Simulation summary

Crystal, Space group, Method, Remark, Result
rhombohedral CaSnF₆ (01-12)/orthorhombic ScAlN₂ (100) [wurtzite (11-20)] interface, -, r²SCAN+rVV10, -, interface separation energy 2.22 J/m2; shortest film–substrate distance 1.76 Å; interface dipole barrier 1.06 eV
"cubic LaSe (100)/cubic Fe (100) interface, coincidence cell 2", -, r²SCAN+rVV10, -, interface separation energy 1.63 J/m2; shortest film–substrate distance 2.31 Å; work function of the film minus that of the substrate -1.62 eV
TiO₂ (110) [P4₂/mnm]/cubic Li₃Sb (110) heterojunction, -, r²SCAN+rVV10 with HSE06 band edges, -, ΔE_v (film relative to the substrate) -3.09 eV; ΔE_c (film relative to the substrate) -0.740 eV
Cd₄S₃Te, No. 215, r2SCAN, -, shear modulus μ 16 GPa; E 43 GPa
orthorhombic Ru₂Si (010) on top of pyrochlore Gd₂Sn₂O₇ (110), -, r²SCAN+rVV10 with HSE06 band edges, this method failed a lab check: a barrier's change between two metals on one substrate; 4f levels left out, Schottky barrier Φ_n 1.33 eV; Schottky barrier Φ_p 3.23 eV
"monoclinic CuAl (10-1) on top of rhombohedral RbLuS₂ (0001), coincidence cell 2", -, r²SCAN+rVV10 with HSE06 band edges, this method failed a lab check: a barrier's change between two metals on one substrate, Schottky barrier Φ_n 3.00 eV; Schottky barrier Φ_p 0.230 eV
P63/mmc Re(0001) on Fm-3m YN(100), -, r²SCAN+rVV10, this method failed a lab check: work of separation, interface separation energy 2.13 J/m2
cubic CsCl (100)/tetragonal BaCu₂O₂ (001) interface, -, r²SCAN+rVV10, -, interface separation energy 0.610 J/m2; shortest film–substrate distance 2.10 Å; interface dipole barrier -2.28 eV
rhombohedral InF₃ (01-12)/rhombohedral SnSb₂Te₄ (0001) interface, -, r²SCAN+rVV10, -, interface separation energy 0.0404 J/m2; shortest film–substrate distance 2.90 Å; interface dipole barrier -0.261 eV
C2/m SrBi2O4(100) on F-43m ZnTe(110), -, r²SCAN+rVV10 with HSE06 band edges, -, ΔE_v (film relative to the substrate) -2.07 eV; ΔE_c (film relative to the substrate) -0.569 eV
hexagonal TaSi₂ (0001)/monoclinic As₂Se₃ (010) interface, -, r²SCAN+rVV10, -, shortest film–substrate distance 2.33 Å; interface dipole barrier -0.376 eV
tetragonal FePd (100)/cubic V₃Ge (110) interface, -, r²SCAN+rVV10, -, interface separation energy 4.81 J/m2; shortest film–substrate distance 2.34 Å; work function of the film minus that of the substrate 0.287 eV